Calculated properties

crystal; symmetry; theory; bandgap of the input band structure (HSE06 with SOC) [eV]
orthorhombic Au2BaS4Sn; I222, No. 23; r2SCAN's bands fitted to HSE06's (with spin-orbit coupling); 1.46
tetragonal CdMgTe2; P-4m2, No. 115; r2SCAN's bands fitted to HSE06's (with spin-orbit coupling); 2.02